Ge(100)-p(2×2) (clean, buckled dimers), Co atom (bonded to 7 C, and to Ge of the surface) of intact adsorbed CoCp(CO)2, surface coverage 0.78 nm⁻² by r2SCAN ΔSCF on r2SCAN+rVV10 geometries (remark: not checked against measurements; less sure for a transition metal in a compound) -> initial-state part of the Co 2p3/2 shift (relative to Co bonded to 7 C in gaseous CoCp(CO)2) 2.07 eV